Simulation summary

Within HSE, a complex of a gallium atom occupying a magnesium lattice site and a scandium atom occupying a magnesium lattice site (GaMg–ScMg) in rocksalt magnesium oxide (charge +1, spin 1/2, about C2v symmetry, nucleus: Mg with 6 O at 2.07 to 2.11 Å, 4.24 Å from the atom with the most spin, mean of 2 alike) (remark: this charge is never the stable one) is found to have a ²⁵Mg nuclear quadrupole coupling constant of -1.78 MHz, an electric field gradient asymmetry parameter of 0.04, a spin-up minus spin-down electron count in the atom's Voronoi cell of 0.009 electrons, a PAW-sphere s spin population of the atom of 0.003 electrons, a local p-channel spin population (PAW-sphere projection) of 0.002 electrons and a d-projected spin magnetization within the atom's PAW sphere of 0.001 electrons.